Calculated properties

Ti3SiC2 (No. 194), substitutional Os on the Ti site, energetically preferred site among the inequivalent ones by optB86b-vdW on r2SCAN geometries (remark: not checked against measurements) => Os impurity formation energy, referenced to bulk Os and bulk Ti 2.17 eV
non-crystalline Ga-Zn oxide of metal composition Ga:Zn = 1:5, Zn atom (bonded to 5 O; to 4 O without the defect; 2.41 Å from the defect) at interstitial H (charge -1; as a hydroxyl; nearest metals Zn at 2.4 Å, Zn at 2.5 Å, Zn at 2.6 Å, Zn at 2.6 Å and Zn at 2.8 Å) by r2SCAN (remark: not checked against measurements; a learned potential made the glass; it may ionize in a larger cell; metals trap two of the electrons, and in HSE06 such forms are almost never as stable as charge +1; includes a lasting rearrangement of the glass; without the cell's charged background, about 0.2 eV higher per unit of positive charge; with the core hole its sign may differ) => Zn 1s BE shift (initial state only) vs. mean Zn BE of the defect-free film -0.10 eV, ΔE_B(Zn 1s, initial state) with respect to the same site in the defect-free cell 0.06 eV
bimolecular gas-phase exchange reaction SiH3N(CH3)2 + In(CH3)3 → SiH2(CH3)(N(CH3)2) + InH(CH3)2 by transition-state theory with Eckart tunneling on ωB97M-V//ωB97X-D3(BJ) (remark: not checked against measurements) => log10 per-collision reaction probability (HPL, 100 °C) -19.5, log10 per-collision reaction probability (HPL, 200 °C) -16.9, log10 per-collision reaction probability (HPL, 300 °C) -15.2, log10 per-collision reaction probability (HPL, 400 °C) -13.9
acid hydrolysis of the Ge-O bond in Ge(OH)3-OH by aqueous H3O⁺, with 3 extra explicit water molecules and 1 M etchant, via an associative route other than the lowest route identified by LC-ωPBE-D3(BJ)/SMD//B3LYP-D4 (remark: this method missed its lab check; probably too high, as the hydronium must stay beside the bond) => ΔG‡ at 25 °C (maximum rise in G from the reactants or any prior minimum) 55.6 kJ mol⁻¹
one N atom replacing one O atom in amorphous Ga-Zn oxide (Ga:Zn atomic ratio 2:1), average over sites by HISS (remark: a learned potential made the glass; not checked against measurements, and a related check on crystals missed) => reaction energy for filling the oxygen vacancy with ½N2 (charge state 0 → -1, Fermi level at the CBM, negative if favorable) -1.29 eV, reaction energy for filling the oxygen vacancy with ½N2 (charge state +2 → -1, Fermi level at the CBM, negative if favorable) -2.93 eV
(111) surface of iridium with 25% of its fcc hollows occupied by oxygen in a 2×2 superstructure, surface Ir atom (bonded to 9 Ir, and to Cl of the adsorbate; 1.2 Å below the adsorbate-free surface's top heavy atom; one of 2 alike) beside intact adsorbed SnCl4, θ = 0.98 nm⁻² by r2SCAN on r2SCAN+rVV10 geometries (remark: at best metastable, as a reacted form is lower) => ground-state Bader charge of Ir 0.10 e, net Bader charge of the core-ionized iridium atom, core-hole charge included -0.07 e
bare (0001)-oriented titanium surface, surface Ti atom (bonded to 9 Ti, and to S of the adsorbate; 0.1 Å below the adsorbate-free surface's top heavy atom) beside reacted EtSH (split into C2H5S (on Ti) and H (on Ti)), θ = 0.84 nm⁻² by RPBE ΔSCF on r2SCAN+rVV10 geometries (remark: its lab check passed, but had no case like this; other products may be lower) => Ti 2p3/2 binding energy (referenced to the Fermi level, calibrated to one measured line) 453.53 eV, ΔE_B(Ti 2p3/2) relative to the substrate line -0.21 eV
a free-standing (010) film of 6 cation layers cut from polar orthorhombic (Pca21) ZrO2, polar axis c, with 1 HF taken up on each face per 27 Å² cell by r2SCAN+rVV10 (remark: not checked against measurements; the bare film is only metastable) => adsorption energy per HF relative to the bare film (negative if favorable) -2.418 eV